HSE06 gives a neutral Al vacancy (site 2 of 2) in Sr3LaTaAl3O12 in Amm2 (40-atom cell) a mean density of states in a window of roughly ±0.4 eV centred on EF of 0.451 states/eV per atom.
r2SCAN predicts that monoclinic Mg₂NbN₃ (magnesium niobium nitride) in C2/c has a ΘD (elastic) of 620.4 K.
HSE06 gives Fe2Pt3 in Fdd2 a net magnetic moment μ of 1.60 μB per atom.
r²SCAN+SOC gives the (001) surface of Ti2TaW2Mo4 in C2/m (20.1 Å film) a work function of 4.59 eV.
r2SCAN gives the (10-11) surface of Pt2Sn3 in R-3c (8.3 Å film) an average distance from each atom to its closest neighbor of 2.608 Å, a slab thickness d between the centres of the outermost atoms of 6.223 Å and a shortest nearest-neighbor distance of 2.589 Å.
optPBE-vdW predicts that Cs2InCrCl6 in Fm-3m (remark: not the ground state; doubtful: it includes the strain energy of another functional's geometry) has a formation energy of -1.71 eV/atom.
r2SCAN predicts that a (112̄0) slab of hexagonal ZrFeSb (zirconium iron antimonide) in P6₃mc (film 4.3 angstroms in thickness) (remark: doubtful) has a specific surface energy of 1.20 J/m^2.
rev-vdW-DF2 predicts that a (110) slab of tetragonal Ta₄Ru intermetallic in I4/m (film 15.3 angstroms in thickness) has a work function of 4.28 eV.